DFT results

- a 4-atom In cluster on W(110), with half a layer of O in threefold hollows (2×1), lowest heaped or upright form: r2SCAN+rVV10 (remark: the heaped form may be barely stable, or a saddle) minimum intra-cluster In-In bond length 3.12 Å, nearest-neighbour distance to surface O 2.42 Å, cluster net charge from Bader analysis 1.25 e, net Hirshfeld spin moment of the cluster 0.0 Bohr magnetons, cluster–substrate binding energy excluding the relaxation of the detached cluster (positive = bound) 6.13 eV
- SiO2(101)-supported In_2 (α-cristobalite phase, 2.4 –OSiMe3 and 2.4 –OH per nm² of surface), lowest-energy 2D structure, lying flat: r2SCAN+rVV10 (remark: may include a change of the surface itself; an atom lies within the surface; the flat form isn't level) minimum intra-cluster In-In bond length 3.02 Å, nearest-neighbour distance to surface H 2.74 Å, cluster net charge from Bader analysis 0.20 e, net Hirshfeld spin moment of the cluster 1.5 Bohr magnetons, cluster–substrate binding energy excluding the relaxation of the detached cluster (positive = bound) 0.54 eV
- a 3-atom In cluster on bare RuO2(110), lowest flat-lying form: DFT-PBEsol (remark: the slab's magnetism may be an artefact) minimum intra-cluster In-In bond length 3.08 Å, nearest-neighbour distance to surface O 2.12 Å, cluster net charge from Bader analysis 2.03 e, net Hirshfeld spin moment of the cluster 0.0 Bohr magnetons, cluster–substrate binding energy excluding the relaxation of the detached cluster (positive = bound) 6.27 eV